Simulation summary

## a-Si₃N₄ surface model with 4.3 NH₂ sites and 4.3 NH sites per nm², etch step (*N)2Si(OH)2 + H2O(g) + H2O(g) → (*N)Si(OH)3 + *NH + H2O(g) (H2O breaking the Si-N back bond, with a second H2O as the proton's relay; once the site has reacted with 1 H2O), at the Si that starts bonded to O at 1.63, O at 1.66, N at 1.75 and N at 1.79 Å, whose 1.75 Å bond breaks, 1.16 nm² cell
HSE06-D3(BJ)//r2SCAN+rVV10 results
remark: not checked against measurements; one patch of a glass that a learned potential made; one site of one small amorphous model; the surface is metastable, as it has a lower form
co-adsorption energy of both molecules before reaction (negative if bound): -1.23 eV
reaction energy (from the separated reactants to the separated products, at the best site found): -1.15 eV

## α-cristobalite SiO2(101) with 4.9 single silanols per nm², etch step (*O)SiF3 + HCl(g) + NH3(g) → *OH + NH3(g) + SiClF3(g) (HCl breaking the last Si-O back bond, with NH3 as the proton's relay; once the site has reacted with 2 HF), 1.63 nm² cell
HSE06-D3(BJ)//r2SCAN+rVV10 with a CCSD(T) cluster correction results
remark: not checked against measurements; a proton is already shared or passed in the adsorbed state
co-adsorption energy of both molecules before reaction (negative if bound): -1.78 eV